Simulation summary

We ran PBE0-D3(BJ) on r2SCAN+rVV10 geometries on the reaction Si-CH3 + H2S → Si-SH + CH4 of one molecule with one Si-CH3 bond in Si$_{30}$C$_{10}$O$_{55}$H$_{30}$ model of organosilicate glass (SiCOH) with a methyl-to-silicon ratio of 1:3 (one typical bond, r = 1.84 Å, θ(Si–C–X) = 110°/111°/111°, nearest neighbors of attacked Si: 3 O and 1 C, of leaving C: 3 H and 1 Si) (remark: the glass is a bond-switching model) and found that its calculated gap of the cell at Γ (before the molecule comes) is 7.95 eV, its calculated gap of the cell at Γ (with the molecule beside it, before it reacts) is 6.59 eV and its calculated gap of the cell at Γ (in the product) is 6.89 eV. We ran PBE0-D3(BJ) on r2SCAN+rVV10 geometries on the reaction Hf-O + HCl → Hf-Cl + H-O of one molecule with one Hf-O bond in non-crystalline HfAl$_2$O$_5$ (at one 2.3 Å bond chosen for a low-lying TS, where the attacked Hf has 7 O neighbors and the leaving O has 2 Al and 1 Hf, at 99° and 128° to the bond) (remark: a learned potential made the glass) and found that its calculated gap of the cell at Γ (before the molecule comes) is 6.58 eV. We ran PBE0-D3(BJ) on r2SCAN+rVV10 geometries on the reaction Si-CH3 + CH3OH → Si-OCH3 + CH4 of one molecule with one Si-CH3 bond in OSG (SiCOH) with one methyl group per Si atom (modeled as Si$_{22}$C$_{22}$O$_{33}$H$_{66}$) (one typical bond, r = 1.84 Å, θ(Si–C–X) = 110°/111°/112°, nearest neighbors of attacked Si: 3 O and 1 C, of leaving C: 3 H and 1 Si) (remark: the glass is a bond-switching model) and found that its calculated gap of the cell at Γ (before the molecule comes) is 7.66 eV, its calculated gap of the cell at Γ (with the molecule beside it, before it reacts) is 7.51 eV, its calculated gap of the cell at Γ (at the transition state) is 6.97 eV and its calculated gap of the cell at Γ (in the product) is 7.69 eV. We ran PBE0-D3(BJ) on r2SCAN+rVV10 geometries on the reaction Al-O + H2 → Al-H + H-O of one molecule with one Al-O bond in non-crystalline Al$_2$SiO$_5$ (one representative bond, d(Al–O) = 1.74 Å, forming ∠Al–O–Al = 100° and 129°, attacked Al bound to 4 O, leaving O to 3 Al) (remark: a learned potential made the glass; the attacked bond doesn't fully break; a higher saddle may lie on the way) and found that its calculated gap of the cell at Γ (at the transition state) is 6.19 eV.